Simulation summary

We ran GGA-PBE on Ge3 S1 Se1 Te1 (space group No. 8) (+1.6% axial strain in the [001] direction) and found that its d_max from S to its first coordination shell is 2.551 Å and its avg. transverse strain εT is -0.315 %.
We ran r²SCAN on GeSb2S2Te2 (space group Cm) (at 1 GPa) and found that its d_max from S to its first coordination shell is 3.127 Å and its volume change is -4.755 %.
We ran GGA-PBE on Sr2ZnS3 (space group Pnma) (-1.2% biaxial strain in the (001) plane) and found that its d_max from S to its first coordination shell is 2.403 Å and its strain perpendicular to the (001) plane is 0.979 %.
When demicheleite-(Cl) (bismuth sulfide chloride) is calculated with PBE+D3(BJ), the d_max from S to its first coordination shell is 2.716 Å.
We ran PBE+D3(BJ) on S4 Sn1 W1 (space group No. 51) (-0.5% axial strain in the [010] direction) and found that its d_max from S to its first coordination shell is 2.430 Å and its avg. transverse strain εT is 0.077 %.
We ran rev-vdW-DF2 on ordered PbS0.125Se0.875 (space group No. 38) (+2% axial strain in the [100] direction) and found that its d_max from S to its first coordination shell is 3.174 Å and its avg. transverse strain εT is -0.126 %.
We ran GGA-PBEsol on ordered Cd0.25Zn0.75S0.875Se0.125 (space group No. 8) (under biaxial strain of +0.75% in the (010) plane) and found that its d_max from S to its first coordination shell is 2.530 Å and its strain perpendicular to the (010) plane is -0.676 %.
We ran PBE+D3(BJ) on Nb1 S8 V1 W2 (space group No. 25) and found that its d_max from S to its first coordination shell is 2.438 Å.